* Hg2 S1 Se1(11-20) surface (space group P3m1, no. 156), d_slab = 8.5 Å: r²SCAN E_surf 0.16 J/m2
* rutile ruthenia(100) surface, d_slab = 11.2 Å: SevenNet-0 (machine-learned potential) E_surf 1.40 J/m2
* Nb3TiO8 (space group Cmmm), (010) surface, 3.5 Å film: PW91 (remark: doubtful: it includes the strain energy of another functional's geometry) E_surf 1.14 J/m2
* hcp technetium(10-10) surface, d_slab = 11.8 Å: rev-vdW-DF2 (remark: doubtful: it includes the strain energy of another functional's geometry) E_surf 2.86 J/m2
* hydrophilite (calcium dichloride), (001) slab, d_slab = 4.1 Å: PBEsol E_surf 0.28 J/m2
* Ag1 W3(010) surface (space group Cmmm, no. 65), d_slab = 4.4 Å: PBEsol E_surf 2.51 J/m2
* stishovite (silicon(IV) oxide) (space group P42/mnm, no. 136), (001) slab, d_slab = 4.0 Å: r2SCAN+D3(BJ)-ATM E_surf 3.41 J/m2 [measured: SiO2 (amorphous): mean surface energy = 0.259 J/m² (296 K, surface enthalpy, dried precipitated silica gel, heat of solution calorimetry)]
* AlB2 (space group P6/mmm), (10-11) surface, 12.2 Å film: r²SCAN (remark: doubtful: it includes the strain energy of another functional's geometry) E_surf 1.49 J/m2
* Ir1 Mn3(10-10) surface (space group P63/mmc, no. 194), d_slab = 4.5 Å: MACE-MPA-0 (machine-learned potential) E_surf 2.38 J/m2
* CoPtGeSi (space group Pmn21), (100) surface, 3.5 Å film: MACE-MPA-0 (machine-learned potential) E_surf 1.18 J/m2
* Br2 Cs2 I4 Sn1(110) surface (space group Imm2, no. 44), d_slab = 6.9 Å: PBE E_surf 0.04 J/m2
* Al3As2Sb (space group Imm2), (100) surface, 8.3 Å film: PBE (remark: doubtful: it includes the strain energy of another functional's geometry) E_surf 0.64 J/m2
* Pd1 Pt1 Si2(010) surface (space group P21/m, no. 11), d_slab = 3.6 Å: PBE E_surf 1.14 J/m2
* Co1 Mn2 Ni1(110) surface (space group P4/mmm, no. 123), d_slab = 4.0 Å: PBEsol E_surf 2.43 J/m2
* C1 Ge1 Si2(11-20) surface (space group P3m1, no. 156), d_slab = 6.9 Å: PET-OMat-S (machine-learned potential) E_surf 0.36 J/m2
* Cl1 I1 Rb2(110) surface (space group P4/mmm, no. 123), d_slab = 8.8 Å: PBEsol E_surf 0.14 J/m2